DFT results

SrCrF$_4$ [I4/mcm] by HSE06 (remark: the magnetic order is undecided) -> net magnetization 0.67 Bohr magnetons per atom
Sr$_7$AgZr$_8$(BO$_3$)$_{16}$ [P-1] by r2SCAN0 (remark: the magnetic order is undecided) -> net magnetization 0.01 Bohr magnetons per atom
Ba$_8$NiNb$_7$O$_{28}$ [Cm] by r2SCAN (remark: the magnetic order is undecided) -> net magnetization 0.11 Bohr magnetons per atom
Sr$_3$Ga$_3$Ge$_2$NbO$_{14}$ [P321] by HSE06 -> net magnetization 0.00 Bohr magnetons per atom
Zn16TeSe15 [Cm] by r2SCANh -> net magnetization 0.00 Bohr magnetons per atom
ordered Mg$_{0.25}$Cd$_{0.5}$Zn$_{0.25}$S [I-42m] by r2SCAN+rVV10 -> net magnetization 0.00 Bohr magnetons per atom
GdPd$_2$Si$_2$ [I4/mmm] by r2SCAN -> net magnetization 0.00 Bohr magnetons per atom
Pt2Sc2O7 [Fd-3m] by B3LYP -> net magnetization 0.00 Bohr magnetons per atom
KAu$_{31}$S$_{16}$ [R-3m] by B3LYP -> net magnetization 0.00 Bohr magnetons per atom
Cu$_2$NiSnO$_4$ [C2/m] by r2SCAN -> net magnetization 0.00 Bohr magnetons per atom
Nb$_3$VS$_6$ [P6$_3$22] by r2SCAN (remark: the magnetic order is undecided) -> net magnetization 0.00 Bohr magnetons per atom
Ba$_2$PdGa [R3m] by r2SCAN+rVV10 (remark: the magnetic order is undecided) -> net magnetization 0.19 Bohr magnetons per atom
Bi7NbAs8S24 [P1] by r2SCAN+rVV10 -> net magnetization 0.00 Bohr magnetons per atom
Ag6ZnGa [P4/mmm] by r2SCAN -> net magnetization 0.00 Bohr magnetons per atom
Pd$_3$Te$_2$ [Cmcm] by r2SCAN+rVV10 -> net magnetization 0.00 Bohr magnetons per atom
YPd$_5$Sn [P4/mmm] by r2SCAN -> net magnetization 0.00 Bohr magnetons per atom